Calculated properties

When RuCp2 adsorbed on α-cristobalite SiO2(101) with 2.4 OSiMe3 and 2.4 OH per nm² (coverage 0.61 per nm², intact) is calculated with r2SCAN+rVV10 (remark: one of several forms of this termination), the net charge of the adsorbed species by Bader partitioning is 0.01 e and the vacuum level shift ΔE_vac due to adsorption is -0.06 eV.
When the initial uptake of RuO4 after the inhibitor CF3COOH (100 Pa; a layer with a one-molecule gap in each cell wherever it stays) on bare Ru(0001) versus amorphous SiO2 with 4.1 OH per nm² (precursor at 10 Pa) is calculated with transition-state theory on rev-vdW-DF2//r2SCAN+rVV10 (no better than guessing on published processes) (remark: this method missed its lab check on sticking probabilities; first steps on ideal surfaces, not a film's selectivity; one patch of a glass that a learned potential made; the limits are for a further step that takes 1 s or no time; the slab has a lower form; this approach missed its lab check on selectivity), the minimum log10 ratio of the uptake rate on Ru(0001) to that on SiO2 at 150 °C is -3.5 and the upper bound on log10 of the uptake-rate ratio, Ru(0001) to SiO2, at 150 °C is 9.0.
When gaseous TiF4(NHMe2) (name: (dimethylamine)tetrafluorotitanium) is calculated with ωB97X-D3(BJ), the zero-point energy is 2.887 eV.
When the point defect F_i in monoclinic WO3 [No. 14] is calculated with r2SCAN with HSE06 band edges (remark: a lower state may be missing; the host's gap is unsure; the carriers probably lie mostly on the host's atoms), the transition level (+/-) above Ev is 1.73 eV and the transition level (+/-) below Ec is 1.38 eV.